C10H6I2N2O4 (P-1) by r²SCAN+D4 => mean atomic volume 13.2 Å³/atom
Ti6NiAl (Pm-3) by r²SCAN+rVV10 => density of states within about 0.2 eV of the Fermi energy 1.254 states/eV per atom
AuCN (R3m) by vdW-DF-C09 => mean atomic volume 16.5 Å³/atom
RaMgSbH (P3m1), lattice parameters set to RaMgAsH values by hybrid DFT (HSE06) => electron effective mass 0.28 m₀
C28H16S2 (P21/c), at 6 GPa by optB88-vdW => calculated E_g^dir 1.807 eV
Ti2WHf3 (P4/mmm) by MACE-MPA-0 (machine-learned potential) => lowest optical phonon frequency at Γ (imaginary shown as negative) 48.49 1/cm
Na2PtS2 (Immm) by DFT (r2SCAN) => mean atomic volume 19.8 Å³/atom
RuAg (Pm-3m) by PET-OMAD-S (machine-learned potential) (remark: doubtful: the cell is unstable against strain in DFT) => elastic constant C11 165.3 GPa, elastic constant C12 211.0 GPa, elastic constant C44 157.2 GPa
Ta3NbW2Ru2 (Pmm2) by optB88-vdW => density of states within about 0.2 eV of the Fermi energy 0.460 states/eV per atom
CeCu2Pb2 (I4/mmm) by DFT (LDA) => net magnetic moment μ 0.19 μB/atom
Ti2RuNi2Ag5 (P4/mmm) by PET-OMat-S (machine-learned potential) => bulk modulus B 118 GPa
HgMg4S5 (I-4) by DFT-PBEsol => orientationally averaged effective hole mass (harmonic average) 0.630 m₀, median optical transition energy E_med 6.232 eV